Task: estimate the DFT (r2SCAN) result for BiCaMg2N (P4/mmm, no. 123) (remark: doubtful: the cell and its end members may not have kept one structure).
Answer: Ca3NBi–Mg3NBi mixing energy (Pm-3m endmembers as reference) 24.38 meV atom⁻¹